* GaAs, As vacancy, charge 0, spin 1/2, about Cs symmetry, nucleus: As with 4 Ga at 2.45 to 2.49 Å, 2.49 Å from the atom with the most spin: PBEsol on HSE06 geometries (remark: this charge is never the stable one; the isotropic part lacks core polarization; in a test radical the isotropic part was over 25% off the all-electron value) ⁷⁵As isotropic hyperfine coupling constant a_iso 104 MHz, ⁷⁵As anisotropic hyperfine constant b (A∥ = a + 2b) 12.8 MHz